Simulation summary

Task: estimate the r2SCAN result for one impact of a neutral 50 eV Ar atom on rearranged amorphous Al$_{2}$O$_{3}$ with F (incident along the normal, aimed at a point 0.1 Å from the highest Al atom, on a line that passes 0.84 Å from F 1.3 Å above the top and 0.10 Å from Al at the top, slab at 0 K, at the moment of the greatest force on the projectile) (remark: not checked against measurements; one trajectory, not a mean; a learned potential made the glass).
Answer: E$_{pot}$ relative to the resting slab plus the isolated projectile 11.63 eV